Simulation summary

Compound & System & Method & Remark & Result \\
\hline
Cl-doped 2H-WS$_{2}$ (P63/mmc, 6.25% of S sites substituted, 2.3×10²¹ cm⁻³) & bulk layered crystal, periodic neutral dopants, undoped r2SCAN+rVV10 lattice, site symmetry 3m & r²SCAN+rVV10 & not checked against measurements; another form is close in energy, and other methods may prefer it; rough, as the carriers share unlike valleys & direction-averaged linear strain of the lattice at zero stress -0.024 %; c-axis lattice strain upon cell relaxation 0.024 %; eigenstrain perpendicular to the c axis -0.048 %; linear lattice strain per unit dopant concentration -0.10 Å^3; calculated ΔE$_{g}$ from dopant-induced strain only 0.002 eV \\
bromine-doped cubic ZnS (space group F-43m), 3.12% S-site substitution, 8.0×10²⁰ cm⁻³ & neutral dopants on a regular lattice, r2SCAN cell of the dopant-free crystal & DFT-r2SCAN & not checked against measurements; rough, as the carriers share unlike valleys & direction-averaged linear strain of the lattice at zero stress 0.532 %; linear lattice strain per unit dopant concentration 6.66 Å^3; calculated ΔE$_{g}$ from dopant-induced strain only -0.074 eV \\
heavily germanium-doped AlP (F-43m, 1.5×10²¹ dopant atoms/cm³ on 6.25% of the aluminum sites) & neutral dopants on a regular lattice, r2SCAN cell of the dopant-free crystal & DFT-r2SCAN & not checked against measurements & direction-averaged linear strain of the lattice at zero stress -0.014 %; linear lattice strain per unit dopant concentration -0.09 Å^3; calculated ΔE$_{g}$ from dopant-induced strain only -0.001 eV \\
P-3m1 HfS$_{2}$ doped with 1.7×10^21 cm^-3 V on Hf sites (11.1% substitution) & layered bulk, ordered array of neutral dopants, undoped r2SCAN+rVV10 cell & r²SCAN+rVV10 & not checked against measurements & direction-averaged linear strain of the lattice at zero stress -0.669 %; c-axis lattice strain upon cell relaxation -0.397 %; eigenstrain perpendicular to the c axis -0.805 %; linear lattice strain per unit dopant concentration -4.04 Å^3; calculated ΔE$_{g}$ from dopant-induced strain only -0.073 eV \\
tantalum-doped β-Ga$_{2}$O$_{3}$ (C2/m) at a doping level of 9.5×10²⁰ cm⁻³ (2.5% of the gallium sites) & supercell with periodic neutral dopants, first shell 6 O, lattice vectors of the undoped host (r2SCAN), mirror (m) site symmetry & DFT-r2SCAN & not checked against measurements & direction-averaged linear strain of the lattice at zero stress 0.411 %; Δa/a₀ on relaxing the cell 0.314 %; free-cell lattice strain along b 0.578 %; strain perpendicular to the a–b plane if the cell were allowed to relax 0.342 %; linear lattice strain per unit dopant concentration 4.32 Å^3; calculated ΔE$_{g}$ from dopant-induced strain only -0.097 eV \\
heavily selenium-doped BP (F-43m, 1.3×10²¹ dopant atoms/cm³ on 3.12% of the phosphorus sites) & neutral dopants on a regular lattice, r2SCAN cell of the dopant-free crystal & DFT-r2SCAN & not checked against measurements & direction-averaged linear strain of the lattice at zero stress 0.182 %; linear lattice strain per unit dopant concentration 1.36 Å^3; calculated ΔE$_{g}$ from dopant-induced strain only 0.008 eV \\
α-Ga$_{2}$O$_{3}$ (R-3c) doped with W on 3.12% of the Ga sites (1.3×10²¹ cm⁻³) & periodic array of neutral dopants, at the undoped r2SCAN lattice, site symmetry 3 & DFT-r2SCAN & not checked against measurements & direction-averaged linear strain of the lattice at zero stress 0.311 %; c-axis lattice strain upon cell relaxation 0.227 %; eigenstrain perpendicular to the c axis 0.353 %; linear lattice strain per unit dopant concentration 2.40 Å^3; calculated ΔE$_{g}$ from dopant-induced strain only -0.106 eV \\
3C-SiC (F-43m) with Se on 3.12% of the C sites (1.5×10²¹ cm⁻³) & periodic array of neutral dopants, at the undoped r2SCAN lattice & DFT-r2SCAN & not checked against measurements & direction-averaged linear strain of the lattice at zero stress 0.674 %; linear lattice strain per unit dopant concentration 4.46 Å^3; calculated ΔE$_{g}$ from dopant-induced strain only 0.013 eV \\
I-doped 2H-MoS$_{2}$ (P63/mmc, 6.25% of S sites substituted, 2.3×10²¹ cm⁻³) & layered bulk, ordered array of neutral dopants, undoped r2SCAN+rVV10 cell & r²SCAN+rVV10 & not checked against measurements & direction-averaged linear strain of the lattice at zero stress 1.247 %; c-axis lattice strain upon cell relaxation 2.719 %; eigenstrain perpendicular to the c axis 0.511 %; linear lattice strain per unit dopant concentration 5.41 Å^3; calculated ΔE$_{g}$ from dopant-induced strain only 0.137 eV \\
Mg-doped 4H-SiC (P6₃mc, 1.56% of C sites substituted, 7.6×10²⁰ cm⁻³) & periodic array of neutral dopants, site beside 4 Si (hexagonal), at the undoped r2SCAN lattice, site symmetry m & DFT-r2SCAN & not checked against measurements; another form is close in energy, and other methods may prefer it & direction-averaged linear strain of the lattice at zero stress 0.386 %; c-axis lattice strain upon cell relaxation 0.422 %; eigenstrain perpendicular to the c axis 0.368 %; linear lattice strain per unit dopant concentration 5.11 Å^3; calculated ΔE$_{g}$ from dopant-induced strain only -0.002 eV \\
Br-doped 2H-MoTe$_{2}$ (P63/mmc, 6.25% of Te sites substituted, 1.6×10²¹ cm⁻³) & bulk layered crystal, periodic array of neutral dopants, at the undoped r2SCAN+rVV10 lattice, site symmetry m & r²SCAN+rVV10 & not checked against measurements; another form is close in energy, and other methods may prefer it & direction-averaged linear strain of the lattice at zero stress -0.058 %; c-axis lattice strain upon cell relaxation -0.196 %; eigenstrain perpendicular to the c axis 0.011 %; linear lattice strain per unit dopant concentration -0.36 Å^3; calculated ΔE$_{g}$ from dopant-induced strain only -0.011 eV \\